HSE06 predicts that Be on Ga's site in wurtzite GaN [P63mc] (charge 0, spin 1/2, about C3v symmetry, nucleus: Ga with 4 N at 1.95 Å, 2.98 Å from the atom with the most spin) has a quadrupole coupling eQVzz/h of ⁶⁹Ga of 1.24 MHz, a field-gradient asymmetry η of 0.00, a net spin on the atom (in its Voronoi cell) of -0.003 electrons, a net p spin on the atom (in its PAW sphere) of -0.002 electrons and a net d spin on the atom (in its PAW sphere) of -0.001 electrons.